First-principles data

Task: estimate the PET-OMat-S (machine-learned potential) result for a neutral Te antisite on the Se site (next to 3 Hf) in HfZrSe₂Te₂ (No. 164) (48-atom cell, chemical potentials of the pure elements) (remark: doubtful: it includes the strain energy of another functional's geometry).
Answer: energy of formation 0.83 eV

Task: estimate the GGA-PBEsol result for the Nb₆Cr₇(101̄1) surface (No. 166) (12.5 Å thick film).
Answer: electronic DOS in a window of about ±0.2 eV centered on the Fermi energy 1.176 states/eV per atom

Task: estimate the HSE03 result for a neutral Ga-site vacancy in La₂Ga₂Sn (No. 127) (simulation box of 30 atoms).
Answer: electronic DOS in a window of about ±0.4 eV centered on the Fermi energy 0.521 states/eV per atom

Q: What does HSE give for Ru on the Ag site in AgAlS₂ (silver aluminum sulfide) (No. 156) (1 in every 9 substituted)?
A: The substitution energy is 1.82 eV.

Task: estimate the HISS result for the Ti₄Ir₂Co(0001) surface (No. 166) (13.8 Å thick film).
Answer: electronic DOS in a window of about ±0.2 eV centered on the Fermi energy 0.354 states/eV per atom, spin polarisation near the Fermi level 52.96 % and max. atomic spin moment ms 1.858 Bohr magnetons

Q: What does r²SCAN give for the VW₂GeSi₅(110) surface (No. 107) (6.8 Å thick film)?
A: The WF is 4.28 eV.

Q: What does BLYP+D3 give for the Al₅P₄Sb(100) surface (No. 82) (13.3 Å thick film)?
A: The EA is 3.76 eV.

Task: estimate the HISS result for a neutral Fe vacancy in Ba2FeGe2O7 (P-421m) (48-atom cell).
Answer: calculated gap between the highest occupied and lowest unoccupied levels 2.034 eV, total spin moment per cell 14 Bohr magnetons and max. atomic spin moment ms 4.088 Bohr magnetons

Q: What does GGA-PBEsol give for a neutral Si-on-Fe antisite in CaFe2SiP (I4mm) (25-atom cell)?
A: The electronic DOS in a window of about ±0.4 eV centered on the Fermi energy is 0.736 states/eV per atom.

Task: estimate the GGA-PBEsol result for a thin film exposing the (101) face of Sc₂ZrGa₂ (roughly 12 angstroms thick, using the ordered phase's crystallographic axes).
Answer: lattice parameter a 7.585 angstrom, b 8.302 angstrom, mean NN distance 2.746 angstrom and z_max − z_min of the atomic positions 11.48 angstrom

Task: estimate the LDA result for a thin film exposing the (100) face of RhPt₂Zn (film thickness ca. 8 Å, Miller indices {110} referred to the underlying tetragonal lattice).
Answer: electronic DOS in a window of about ±0.2 eV centered on the Fermi energy 1.027 states/eV per atom and max. atomic spin moment ms 0.000 Bohr magnetons

Q: What does HSE give for S on the O site in Rb₂In₂As₂O (No. 12) (1 in every 4 substituted)?
A: The calculated largest spacing between adjacent energy levels near the Fermi level is 1.518 eV and the calculated gap between the highest occupied and lowest unoccupied levels is 1.518 eV.

Task: estimate the GGA-PBEsol result for a neutral Ru vacancy (site 1 of 3) in Ru3CuAl4 (P4/mmm) (32-atom cell).
Answer: electronic DOS in a window of about ±0.4 eV centered on the Fermi energy 0.429 states/eV per atom

Q: What does HSE12s give for RuNi2Cu3 (Pm)?
A: The electronic DOS in a window of about ±0.4 eV centered on the Fermi energy is 0.478 states/eV per atom.

Task: estimate the r²SCAN result for a neutral Cu antisite on the Al site in Y₂Cu₇Al (No. 115) (simulation box of 40 atoms).
Answer: electronic DOS in a window of about ±0.4 eV centered on the Fermi energy 0.486 states/eV per atom

Q: What does HSE give for the V₅Cr₄Ni(110) surface (No. 123) (6.1 Å thick film)?
A: The calculated bandgap is 0.00 eV.

Q: What does AM05 give for CaWO₄ (calcium tungstate) (No. 15)?
A: The calculated largest spacing between adjacent energy levels near the Fermi level is 4.081 eV and the calculated gap between the highest occupied and lowest unoccupied levels is 4.081 eV.

Q: What does r²SCAN give for a neutral Zn-site vacancy in Ta₂MoZn (No. 123) (simulation box of 32 atoms)?
A: The electronic DOS in a window of about ±0.4 eV centered on the Fermi energy is 0.520 states/eV per atom.

Task: estimate the r²SCAN+D3(BJ)-ATM result for the Ca₃SeC₃(112̄0) surface (No. 187) (8.1 Å thick film).
Answer: calculated smallest valence-to-conduction band gap at the same k-point 1.148 eV

Q: What does SevenNet-l3i5 (machine-learned potential) give for a neutral Pt antisite on the Ca site in Ca₂PtO₄ (No. 55) (28-atom cell, chemical potentials of the pure elements)?
A: The energy of formation is 6.11 eV.

Task: estimate the PET-MAD-S 1.6 (machine-learned potential) result for a (112̄0) slab of ZnGeN₂ (zinc germanium nitride) (No. 160) (4.8 Å thick film).
Answer: surface formation energy 1.51 J/m²

Q: What does r²SCAN+D3(BJ) give for Sc4CNS2 (P2/m)?
A: The electronic DOS in a window of about ±0.4 eV centered on the Fermi energy is 0.244 states/eV per atom.

Q: What does HSE give for the FePd₃(100) surface (No. 139) (3.8 Å thick film)?
A: The calculated bandgap is 0.00 eV.
Experimentally, bulk FePd3 (Pm-3m) has a band gap of 0 eV (a metal, no gap).

Q: What does HSE give for Hf₂Cu₂GeSiBiSb (No. 24) (remark: doubtful: it includes the strain energy of another functional's geometry)?
A: The formation enthalpy is -0.29 eV/atom.